Computed values

With HSE, we obtain for In on Si's site in diamond cubic Si in Fd-3m (charge 0, spin 1/2, about Cs symmetry, nucleus: Si with 4 Si at 2.35 to 2.36 Å, 3.71 Å from the atom with the most spin, mean of 2 alike) (remark: the cell is far too small for this state) a spin density integrated over the atom's Voronoi cell of 0.028 electrons, a local s-channel spin population (PAW-sphere projection) of 0.001 electrons, a p contribution to the site's PAW-sphere spin magnetisation of 0.013 electrons and a N_d↑ − N_d↓ in the atom's PAW sphere of 0.001 electrons. Calculations on vanadium (V, which isn't a vacancy) on Si's site in α-quartz SiO2 in P3221 (charge 0, spin 1/2, about C2 symmetry, nucleus: Si with 4 O at 1.61 to 1.62 Å, 3.18 Å from the atom with the most spin, mean of 2 alike) with PBEsol on HSE06 geometries yield a spin density integrated over the atom's Voronoi cell of 0.005 electrons. Calculations on a phosphorus-for-nitrogen substitution in β-Si3N4 (charge -1, spin 1/2, on the N site with 3 Si at a mean 1.74 Å, about C1 symmetry, nucleus: P with 3 Si at 2.08 to 2.18 Å, part of the defect, 2.18 Å from the atom with the most spin) with HSE (remark: this charge is never the stable one) yield a spin density integrated over the atom's Voronoi cell of 0.005 electrons, a local s-channel spin population (PAW-sphere projection) of 0.001 electrons and a p contribution to the site's PAW-sphere spin magnetisation of 0.002 electrons. With PBEsol on HSE06 geometries, we obtain for the molybdenum interstitial in monoclinic HfO2 in P2_1/c (charge -3, spin 1/2, about C1 symmetry, nucleus: Hf with 7 O at 2.04 to 2.25 Å, 4.4 Å from the atom with the most spin) (remark: this charge is never the stable one) a spin density integrated over the atom's Voronoi cell of 0.011 electrons. Calculations on the carbon-hydrogen pair (C_Si–H_i) in 4H-SiC (4H polytype, charge 0, spin 1/2, on the hexagonal site of Si, about Cs symmetry, nucleus: Si with 4 C at 1.88 to 1.90 Å, 2.62 Å from the atom with the most spin, mean of 2 alike) with PBEsol on HSE06 geometries yield a spin density integrated over the atom's Voronoi cell of 0.038 electrons. With DD-PBE0 on HSE06 geometries, we obtain for the nitrogen-vacancy pair (N_O–Vac_O) in sinoite (Si2N2O) (charge +2, spin 1/2, about Cs symmetry, nucleus: Si with 1 O at 1.62 Å and 3 N at 1.72 to 1.73 Å, 3.22 Å from the atom with the most spin, mean of 2 alike) a spin density integrated over the atom's Voronoi cell of 0.000 electrons.